First-principles data

formula & symmetry & system & method & remark & result \\
\hline
Si22C22O33H66 model of organosilicate glass (SiCOH) with a methyl-to-silicon ratio of 1 & - & reaction Si-CH3 + CH3OH → Si-OCH3 + CH4 of one molecule with one Si-CH3 bond, at one 1.86 Å bond picked as typical, with the attacked Si bonded to 2 O and 2 C, and the leaving C to 3 H and 1 Si at angles of 110°, 111° and 112° to the bond & r²SCAN+rVV10 & not checked against measurements; the glass is a bond-switching model & reactant complex energy with respect to the isolated molecule and the empty glass -0.30 eV \\
hydroxylated α-Al2O3(0001), with 15.3 bridging OH per nm² & - & band of the antisymmetric Al-O stretch of OH bonded to two Al (one mode per cell) at the reacting site after the step Ru(chd)(CO)3 → Ru(chd)(CO)2* + CO (chd = 1,3-cyclohexadiene), 1.4 nm² cell & rev-vdW-DF2 & such values missed their lab check in r2SCAN+rVV10; the product may have lower forms; less sure, as it couples to atoms that were held & ω_harm 572 cm^-1 \\
Si vacancy near the interface of nitrided SiO2 on the polar faces of 4H-SiC & - & 6.4 Å into the 4H-SiC from interface 2, the C face, (000-1), of 4H-SiC against nitrided SiO2, at a site bonded to 4 C & DFT-HSE06 & one site in one model; the defect moves or rebonds away from this site; this method missed its lab check & U_eff = E(q+1) + E(q−1) − 2E(q) at q = +1 0.69 eV; U_eff = E(q+1) + E(q−1) − 2E(q) at q = 0 0.00 eV; U_eff = E(q+1) + E(q−1) − 2E(q) at q = -1 0.32 eV \\
AlN (aluminium nitride) & - & Na_Al, charge +2, spin 1, about C3v symmetry, nucleus: Al with 4 N at 1.86 to 1.89 Å, 1.89 Å from the atom with the most spin, mean of 6 alike & DFT-HSE06 & the ground state is unsure; may be spin-contaminated; the isotropic part lacks core polarization & ²⁷Al principal hyperfine constant Aii (smallest in magnitude) -13.3 MHz; intermediate-magnitude principal value of the ²⁷Al hyperfine tensor -14.8 MHz; largest-magnitude principal value of the ²⁷Al hyperfine tensor -15.5 MHz \\
single Mg atom on freestanding 1H-phase WSe2 monolayer with both Se atoms removed from each of two neighbouring columns & - & - & r²SCAN+rVV10 & not checked against measurements; leaving the opening costs more & through-sheet diffusion barrier from the deepest site 1.82 eV \\
Co on the Al site at the Σ3 (112)[1-10] symmetric tilt GB in L1_2 Al3Sc & - & 0.61 solute atoms per nm² & PBEsol + Landauer transport & the same calculation in r2SCAN missed its lab check on pure metals' clean boundaries; what a magnetic solute adds depends strongly on the functional; the functionals differ on the solute's moment; may not be converged; its magnetic state is unsure & excess specific resistance relative to the clean boundary 0.21 fΩ m²; RA 1.94 fΩ m²; electron reflection coefficient R (mean) 52.3 %; Landauer–Büttiker conductance per unit area 0.2692 ×10¹⁵ S/m² \\
a-In–Ga–Zn–O with cation ratio In:Ga:Zn = 1:1:4 & - & O atom (neighbours Zn at 1.91 Å (which has 4 O), Zn at 2.00 Å (4 O), Zn at 2.11 Å (4 O), In at 2.16 Å (6 O)), defect-free, quenched sample 5, 1 eV broadening, energy scale calibrated to ZnO's measured peak & LAK with a full core hole on r²SCAN geometries & such values missed their lab check; a learned potential made the glass & O K-edge absorption onset at a cross section of 0.25 Mb 532.07 eV; intensity-weighted mean energy of the O K-edge absorption (528–548 eV) 538.45 eV; position of the only O K-edge absorption peak 534.3 eV \\
Si2N2O (disilicon dinitride oxide) & Cmc2_1 & vanadium on the Si site, charge -1, spin 1, about C1 symmetry, nucleus: Si with 1 O at 1.63 Å and 3 N at 1.67 to 1.74 Å, 3.02 Å from the atom with the most spin & DD-PBE0 on HSE06 geometries & - & N↑ − N↓ in the atom's Voronoi cell 0.005 electrons \\
(2×1)-reconstructed Si(100) surface with each dimer capped by one NH2 and one H and all NH2 on the same side of the row & - & band of the rock of CH3 bonded to N (mixed with the rock of CH3 bonded to C; rock of CH2 bonded to C and N; the higher in wavenumber of 2 such; 3 modes per cell) at the reacting site after the step N-H* + Hf(NEtMe)4 → N-Hf(NEtMe)3* + HNEtMe, 1.2 nm² cell & r²SCAN+rVV10 & not checked against measurements; the product may have lower forms & IR intensity per cell with the field normal to the surface 9.1 km/mol \\
a single Ti adatom at an A step (with a square microfacet) of Mg(0001) & - & - & r²SCAN+rVV10 & the adatom is metastable, as it's lower once it enters or rearranges the surface & d(Mg)_min at the bottom of the step 2.94 angstrom; Hirshfeld local magnetic moment magnitude at the bottom of the step 2.42 μ_B \\
dissociative electron attachment to gas-phase NbCl5(PH3) yielding Cl⁻ and NbCl4(PH3) & - & - & CCSD(T)//ωB97X-D3(BJ) & not checked against measurements & thermodynamic threshold (T = 0 K) -0.60 eV \\
Ru(C6H6) adsorbed on Al-terminated RuAl(100) with 9.3 × 10¹⁴ atoms/cm² of predeposited Al & - & 1.07 nm² cell & RPBE//rev-vdW-DF2 & the same calculation in rev-vdW-DF2 missed its lab check on clean surfaces & energy of formation from Ru(s), CH4(g) and H2(g) 6.10 eV; coverage-induced change in adsorption energy from the clean surface (positive if weaker) -0.71 eV \\
amorphous In-Ga-Zn oxide (In:Ga:Zn = 3:2:1) & - & O atom (bonded to 3 In and 1 Ga; 3.88 Å from the defect) at interstitial H (charge +1; as a hydroxyl; nearest metals Zn at 2.3 Å, In at 2.4 Å, In at 2.6 Å, In at 2.7 Å and In at 3.5 Å) & DFT-r2SCAN & such values missed their lab check; a learned potential made the glass & C_Q (e²qQ/h) of ¹⁷O 3.37 MHz; η (EFG) 0.67 \\
glassy Zr2Al2O7 & - & reaction Zr-O + NH3 → Zr-NH2 + H-O of one molecule with one Zr-O bond, at one 2.03 Å bond picked for a low transition state and for a low product, with the attacked Zr bonded to 7 O, and the leaving O to 1 Al and 2 Zr at angles of 104° and 129° to the bond & r²SCAN on r²SCAN+rVV10 geometries & barely checked against measurements; a learned potential made the glass; other bonds change too; probably about 0.2 eV too low, to judge by coupled cluster on molecules; the search is unsure in glasses with a metal; the attacked bond doesn't fully break & transition-state energy relative to the gas-phase molecule and pristine glass 1.42 eV \\
rhodium interstitial in amorphous Ta2O5 & - & Fermi level at mid-gap & PBEsol on r²SCAN geometries & not checked against measurements; a learned potential made the glass & energetically favored charge state 3 e \\
ZrSiO4 (zirconium(IV) silicate) & I4_1/amd & W_i diffusion, path: the lowest for long-range travel along one line, charge +2 & DFT-r2SCAN & a change of spin could lower the barrier; the supercell may bias an open shell's anisotropy; not checked against measurements & ΔP_min, lowest principal value of the transition-state elastic dipole tensor less the orientational average of the ground-state one (P > 0 for expansion) -3.9 eV; intermediate principal component of the activation elastic dipole, saddle point minus orientation-averaged ground state (positive if it expands the crystal) 3.7 eV; highest principal value of the activation elastic dipole tensor (saddle point minus orientation-averaged ground state, positive for expansion) 10.6 eV \\
gas-phase dissociative electron attachment e⁻ + La(tBu)Cl2 → La(tBu)Cl + Cl⁻ & - & - & CCSD(T)//ωB97X-D3(BJ) & not checked against measurements & thermodynamic threshold (T = 0 K) 1.80 eV \\
interstitial C at the coincidence interface of B20 CoSi(001) with TiN(001) & - & one solute atom per 0.77 nm², matched at 4:9 surface cells, rotated by 0°, TiN strained by -2.4% and -2.4% & DFT-r2SCAN & this method missed its lab check; an idealized interface, with no sites tried inside the TiN; r2SCAN probably overstates its magnetism; the host has moments that may be an artifact; the interface was relaxed in a higher electronic state & Rice-Wang strengthening energy per solute atom (positive = strengthening, negative = embrittling), solute remaining on the CoSi surface 0.36 eV; change in interfacial work of separation ΔW_sep per area, solute on the CoSi side after fracture 0.08 J/m² \\
zinc blende ZnS & - & S_Zn, charge +1, Cs but nearly C2v symmetry, local vibrational mode: the 3rd highest of 3, mostly of atoms other than the defect's S, in a phonon gap & DFT-r2SCAN & its lab check passed, but had no case like this & vibrational isotope shift Δν in the harmonic approximation with the defect's S changed from ³²S to ³⁴S -0.6 cm^-1 \\
InP (indium monophosphide) & - & Mg_In-P_In associate, charge +1, Cs symmetry, local vibrational mode: the 5th highest of 12 found about its light atoms & DFT-r2SCAN & further local modes may be missing; may lie within the host's longitudinal optical band & harmonic vibrational wavenumber 360 cm^-1; harmonic wavenumber ν̃ of the ²⁶Mg-labelled defect (²⁶Mg replacing ²⁴Mg) 356 cm^-1 \\
Ni3Si (trinickel silicide) & Pm-3m & one S atom captured by the Si monovacancy, S next to 12 Ni & DFT-r2SCAN & - & energy quantum of the softest of the three localised sulfur vibrations with the host held fixed 13 meV; energy quantum of the second-highest of the three localised sulfur vibrations with the host held fixed 13 meV; energy of the highest of the three local vibrational modes of S in a frozen host lattice 13 meV \\
initially bare Ru(10-10), after adsorbing 4.4 F per nm² & - & reaction F(g) → F(surface), 0.92 nm² cell & r²SCAN+rVV10 & this method missed its lab check; its electronic state is in doubt; r2SCAN+rVV10's magnetism here may be an artefact & cumulative average reaction energy up to this coverage, starting from zero -4.43 eV \\
an O vacancy with added H near the interface of amorphous HfO2 on monolayer MoS2 & - & 1.1 Å into the amorphous HfO2 from interface 1 & HSE06+D3(BJ) & one site in one model; shallow levels aren't counted; the passivant doesn't stay bonded at the defect; includes a wider rearrangement of the stack & stable charge state across the band gap of monolayer MoS2 3 e \\
zinc blende Ge0.5Si0.5 & F-43m & Sc_Si & DFT-r2SCAN & a lower state may be missing & unpaired-electron count n_unp at a net charge of 0 1; unpaired-electron count n_unp at a net charge of -1 0.0 \\
Si–O bond cleavage in Si(OSiH3)2F-OSiH3 (a cluster model of SiO2) by H3PO4 together with H3O⁺ in aqueous solution & - & 3 further explicit waters, etchant at 1 mol/L, its parts already together, associative path & ωB97M-V/C-PCM//B3LYP-D4 & this method missed its lab check; the change with temperature is unreliable & log10(k_Eyring/s⁻¹) per bond at 80 °C with 1 mol/L pre-associated etchant -0.9; log10(k_Eyring/s⁻¹) per bond at 160 °C with 1 mol/L pre-associated etchant -0.4 \\
vacancy-compensated Y-doped HfO2 (monoclinic, P21/c) with 6.25% Y on cation sites and 1.56% vacancies on O sites & - & clamped to the polar phase's (001) plane at 0% biaxial strain, in its own lowest orientation, one quasi-random Hf30Y2O63 cell & HSE06 on r²SCAN+rVV10 geometries & not checked against measurements & shift of the highest occupied level from its position in the polar Pca2_1 film, using anion alignment -0.07 eV; CBM relative to the polar Pca21 film's CBM, anion-aligned 0.15 eV \\
homogeneous gas reaction in which NbH3Cl2 and AlH3 swap ligands to yield NbH4Cl and AlH2Cl & - & - & CCSD(T)//ωB97X-D3(BJ) & not checked against measurements & 298 K reaction enthalpy 53.6 kJ/mol \\
a single Al adatom at an A step (with a square microfacet), with Zn in every second site of its edge, of Al(111) & - & - & transition-state theory on r²SCAN+rVV10 & this method missed its lab check on barriers; the adatom is metastable, as it's lower once it enters or rearranges the surface; the added element's arrangement is assumed & jump rate per path parallel to the step at its foot, 25 °C 84000 s⁻¹; jump rate per path parallel to the step at its foot, 100 °C 3.2e+06 s⁻¹; jump rate per path parallel to the step at its foot, 250 °C 2e+08 s⁻¹; jump rate per path parallel to the step at its foot, 400 °C 2e+09 s⁻¹ \\
SiC & P63mc & recoiling Si atom, 4H polytype, on one of the polytype's inequivalent sites, bonded to 4 C, 192-atom cell at 0 K, kicked along [1 -0.61 -0.39 0.7], 33° from pointing at a bonded neighbour, on a line that passes 0.7 Å from the Si atom 3.0 Å ahead & r²SCAN molecular dynamics & not checked against measurements; from the kinematics of one head-on collision with a free atom & minimum hydrogen ion kinetic energy to reach the recoil threshold for any stable defect 579 eV; minimum helium ion kinetic energy to reach the recoil threshold for any stable defect 177 eV; minimum boron ion kinetic energy to reach the recoil threshold for any stable defect 96.5 eV; minimum fluorine ion kinetic energy to reach the recoil threshold for any stable defect 80.5 eV; minimum argon ion kinetic energy to reach the recoil threshold for any stable defect 79.9 eV; minimum arsenic ion kinetic energy to reach the recoil threshold for any stable defect 97.7 eV \\
polar Pca2₁ HfO2 containing Lu on 6.25% of cation sites together with compensating O-site vacancies on 1.56% of O sites & - & (001) film at +2% biaxial strain, one quasi-random Hf30Lu2O63 cell & r²SCAN+rVV10 & not checked against measurements & unit-cell parameter a 5.343 angstrom; b-axis lattice parameter 5.130 angstrom; lattice constant c 5.009 angstrom \\
a-In–Ga–Zn–O with cation ratio In:Ga:Zn = 2:1:2 & - & Ga atom (bonded to 4 O; 3.85 Å from the defect) at an O vacancy (charge +2; the missing O was bonded to 2 In, 1 Ga and 1 Zn; nearest metals Zn at 2.0 Å, Ga at 2.5 Å, In at 2.6 Å, In at 2.7 Å and Ga at 2.8 Å) & LAK on r²SCAN geometries & such values missed their lab check; a learned potential made the glass & NQCC C_Q for Ga-71 18.9 MHz \\
a-In–Ga–Zn–O with cation ratio In:Ga:Zn = 10:1:1 & - & O atom (neighbours Zn at 2.12 Å (which has 4 O), In at 2.15 Å (5 O), In at 2.15 Å (6 O), In at 2.18 Å (5 O)), defect-free, quenched sample 7, 1 eV broadening, energy scale calibrated to ZnO's measured peak & r²SCAN with half a core hole & not checked against measurements; a learned potential made the glass & σ_peak (O K-edge absorption, 1st of 3 peaks) 1.15 Mb; σ_peak (O K-edge, 2nd of 3 peaks) 1.03 Mb; σ_peak (O K-edge XAS, peak 3 of 3) 0.50 Mb \\